Simulation summary

At the AM05 level, Sc$_5$HfMn$_4$ (P4/mmm) shows a N(E) within ~0.2 eV of E$_F$ of 1.799 states/eV per atom, a degree of spin polarisation around E$_F$ of -55.12 % and a maximum site-projected spin moment of 3.235 Bohr magnetons.

According to HSEsol, Cr$_6$GaP (Pm$\bar{3}$) has a N(E) within ~0.2 eV of E$_F$ of 0.457 states/eV per atom, a VRH shear modulus G of 167.9 GPa, a modulus of elasticity (Hill average) of 423.3 GPa, an elastic stiffness coefficient c$_{11}$ of 556.0 GPa, an elastic stiffness coefficient c$_{12}$ of 164.2 GPa and an elastic stiffness coefficient c$_{44}$ of 151.4 GPa.

According to SCAN+rVV10, Mg$_2$Sc$_6$O (Fm$\bar{3}$m) (-3% equibiaxial strain in (110)) has a N(E) within ~0.2 eV of E$_F$ of 0.941 states/eV per atom, an E$_{strained}$ − E$_{unstrained}$ of 19.23 meV/atom and a mean biaxial stress (tension positive) of -4.812 GPa.

According to HSE, Sc$_4$ZrAg (P4/mmm) (+2.4% equibiaxial strain in (001)) has a N(E) within ~0.2 eV of E$_F$ of 0.857 states/eV per atom, an E$_{strained}$ − E$_{unstrained}$ of 9.667 meV/atom and a mean biaxial stress (tension positive) of 2.523 GPa.

According to HSE12s+SOC, GaGeBi$_2$ (Fm$\bar{3}$m) (remark: doubtful) has a N(E) within ~0.2 eV of E$_F$ of 0.478 states/eV per atom and an average v$_F$ of 9.494 10⁵ m/s.

According to DFT-LDA, CoRhCl$_6$ (R$\bar{3}$) (6 GPa) has a N(E) within ~0.2 eV of E$_F$ of 1.144 states/eV per atom, a degree of spin polarisation around E$_F$ of -20.69 % and a maximum site-projected spin moment of 2.095 Bohr magnetons.

According to GGA-PBEsol, Rh$_3$Ir (P6$_3$/mmc) (remark: doubtful) has a N(E) within ~0.2 eV of E$_F$ of 1.479 states/eV per atom.

At the DFT-LDA level, CTe$_2$ (Cmce) (0.5 GPa) shows a N(E) within ~0.2 eV of E$_F$ of 0.155 states/eV per atom.

According to optB86b-vdW, RbPbTe$_2$ (I4/mcm) has a N(E) within ~0.2 eV of E$_F$ of 0.406 states/eV per atom.

At the DFT-LDA level, B11 TiAg (uniaxially strained by +1.6% along [110]) shows a N(E) within ~0.2 eV of E$_F$ of 0.493 states/eV per atom.

According to r²SCAN, Zr$_2$CuAsP (P3m1) (2.5 GPa) has a N(E) within ~0.2 eV of E$_F$ of 0.455 states/eV per atom.

At the GGA-PBEsol level, YFeIn (C2/m) shows a N(E) within ~0.2 eV of E$_F$ of 0.752 states/eV per atom, a degree of spin polarisation around E$_F$ of 23.86 %, a VRH shear modulus G of 43.21 GPa, a modulus of elasticity (Hill average) of 110.8 GPa, a maximum site-projected spin moment of 0.601 Bohr magnetons and a ν$_H$ of 0.282.